Computed values

Compound	Space group	System	Functional	Remark	Result
2H-SiGe	-	+3.6% biaxial strain in the (0001) plane	vdW-DF-cx	-	energy relative to the unstrained cell 31.28 meV/atom; mean in-plane stress, positive in tension 5.867 GPa
W3MoSe8	Pmm2	+3% uniaxial strain along [010]	GFN1-xTB (tight binding)	-	energy relative to the unstrained cell 3.365 meV/atom; uniaxial stress, positive in tension 1.709 GPa
Na2LiClBr2	P3m1	-1% biaxial strain in the (0001) plane	PET-OMat-S (machine-learned potential)	-	energy relative to the unstrained cell 0.667 meV/atom; mean in-plane stress, positive in tension -0.447 GPa
hexagonal lanthanum oxide	-	-1.5% biaxial strain in the (11-20) plane	DFT (PBEsol)	-	energy relative to the unstrained cell 3.712 meV/atom; mean in-plane stress, positive in tension -2.369 GPa
orthorhombic tridymite (silica)	C2221	-0.75% biaxial strain in the (001) plane	MACE-MPA-0 (machine-learned potential)	-	energy relative to the unstrained cell 0.363 meV/atom; mean in-plane stress, positive in tension -0.503 GPa
Ga2Al2BP5	R3m	-4.5% uniaxial strain along [11-20]	GFN1-xTB (tight binding)	-	energy relative to the unstrained cell 13.06 meV/atom; uniaxial stress, positive in tension -4.404 GPa
Li2TaNbO6	C2	-2.25% biaxial strain in the (001) plane, other dimensions held	DFT-LDA	-	energy relative to the unstrained cell 11.42 meV/atom; mean in-plane stress, positive in tension -7.486 GPa
tantalum dioxyfluoride (TaO2F)	P42/mmc	+3% biaxial strain in the (001) plane, other dimensions held	DFT (PBE)	-	energy relative to the unstrained cell 36.02 meV/atom; mean in-plane stress, positive in tension 11.94 GPa
LiAg3Cl2Br2	P4mm	-2% uniaxial strain along [100]	DFT (PBE)	-	energy relative to the unstrained cell 0.722 meV/atom; uniaxial stress, positive in tension -0.485 GPa
Mg3ZnO4	Pm-3m	+0.8% biaxial strain in the (001) plane	rigid-ion Morse (force field)	-	energy relative to the unstrained cell 1.198 meV/atom; mean in-plane stress, positive in tension 2.488 GPa
BaSrHf2O6	P4/mmm	+1% biaxial strain in the (001) plane	DFT (PBE)	-	energy relative to the unstrained cell 2.987 meV/atom; mean in-plane stress, positive in tension 3.492 GPa
rhodium(III) oxide (Rh2O3)	R-3c	+3% biaxial strain in the (0001) plane, other dimensions held	PET-OMat-S (machine-learned potential)	-	energy relative to the unstrained cell 28.43 meV/atom; mean in-plane stress, positive in tension 13.04 GPa
Sr2ZnWO6	P21/c	+1% biaxial strain in the (001) plane	MACE-MPA-0 (machine-learned potential)	-	energy relative to the unstrained cell 1.203 meV/atom; mean in-plane stress, positive in tension 1.433 GPa
LiCaN	Pnma	-2% biaxial strain in the (001) plane	PET-OMat-S (machine-learned potential)	-	energy relative to the unstrained cell 5.123 meV/atom; mean in-plane stress, positive in tension -2.918 GPa
InGaScAlO6	Cm	-1.5% uniaxial strain along [010]	DFT (PBEsol)	-	energy relative to the unstrained cell 2.315 meV/atom; uniaxial stress, positive in tension -4.041 GPa
hcp magnesium	-	-2.4% biaxial strain in the (11-20) plane, other dimensions held	DFT (PBEsol)	-	energy relative to the unstrained cell 8.126 meV/atom; mean in-plane stress, positive in tension -2.514 GPa
Sc2TaNbO8	P2	-1.2% uniaxial strain along [100]	DFT (PBEsol)	-	energy relative to the unstrained cell 0.880 meV/atom; uniaxial stress, positive in tension -1.801 GPa
Ta2Nb2C3Si	R3m	+1.5% uniaxial strain along [0001], other dimensions held	MACE-MPA-0 (machine-learned potential)	-	energy relative to the unstrained cell 2.711 meV/atom; uniaxial stress, positive in tension 4.600 GPa
wurtzite aluminum arsenide	-	+3% biaxial strain in the (0001) plane, other dimensions held	DFT-LDA	-	energy relative to the unstrained cell 21.61 meV/atom; mean in-plane stress, positive in tension 4.900 GPa
BaCaTi2O6	Fm-3m	+3% biaxial strain in the (110) plane	DFT (PBEsol)	-	energy relative to the unstrained cell 23.40 meV/atom; mean in-plane stress, positive in tension 9.965 GPa
AlIn	P4/mmm	+4.5% uniaxial strain along [001]	PET-OMat-S (machine-learned potential)	doubtful: it relaxed to a cell whose proportions differ from the given one's by over 8%	energy relative to the unstrained cell 3.213 meV/atom; uniaxial stress, positive in tension 0.933 GPa
Y3Si6N11	P4bm	-2% uniaxial strain along [001]	MACE-MPA-0+D3(BJ) (machine-learned potential)	-	energy relative to the unstrained cell 4.316 meV/atom; uniaxial stress, positive in tension -5.907 GPa
Ge2NCl	-	nanosheet, -1% biaxial strain in its plane	CHGNet 0.3.0 (machine-learned potential)	doubtful: it relaxed to a cell whose proportions differ from the given one's by over 8%	energy relative to the unstrained cell 0.449 meV/atom; mean in-plane stress, positive in tension -0.255 N/m
chalcopyrite copper indium diselenide	-	+1.6% biaxial strain in the (100) plane	PET-OMat-S (machine-learned potential)	-	energy relative to the unstrained cell 2.133 meV/atom; mean in-plane stress, positive in tension 0.852 GPa